vdW-DF3-opt2 run on Ba3 Ca1 O5 Sr1 (space group Cm) (remark: doubtful: the cell and its end members may not have kept one structure) finished: formation energy referenced to the I4/m phases of Sr4CaO5 and Ba4CaO5 = 16.57 meV per atom